DFT results

Compound, Functional, Remark, Result
amorphous Bi0.69Ti0.31O1.66, r2SCAN+rVV10, a learned potential made the glass, density 7.535 g/cm³; Young's modulus 63.9 GPa; mean coordination of the cations 5.45; mean bond length 2.192 Å; formation energy -2.02 eV/atom
amorphous Zr0.65Hf0.21Nb0.14O2.07, r2SCAN meta-GGA, a learned potential made the glass, static dielectric constant 25.2